At the PET-OMat-S (machine-learned potential) level, YHf4Co5 (No. 123) shows an isotropic shear modulus μ (Hill approximation) of 52.15 GPa, a VRH-averaged elastic modulus E of 138.1 GPa, an elastic stiffness c11 of 211.6 GPa, an elastic stiffness c12 of 90.79 GPa, an elastic stiffness c13 of 93.80 GPa and an elastic stiffness c33 of 199.2 GPa.